compound; case; theory; peak retarding force on the recoiling nitrogen atom [eV/Å]; vertical rise Δz of N at maximum force [Å]; trajectory angle to the surface normal upon detachment of the nitrogen [°]; kinetic energy of N parallel to the surface at the moment of escape [eV]; slab kinetic energy as the N atom clears the surface [eV]; largest displacement of any substrate atom when the nitrogen atom breaks free of the surface [Å]
initially clean Cu(110) with 1.4 N atoms added per nm²; recoil ejection of N from the surface, 0.72 nm² slab at 0 K, outermost N with 5 bonds to substrate Cu, launched at 4.789 eV along the outward normal, single run; r2SCAN molecular dynamics; 3.69; 0.89; 3; 0.00; 0.20; 0.24